Simulation summary

According to MS2, cubic HgF₂ (mercuric fluoride) (Fm-3m) has a calculated direct band gap of 1.07 eV.
According to PBE0, rhombohedral LiBaB₉O₁₅ (R-3c) has a calculated direct band gap of 8.17 eV.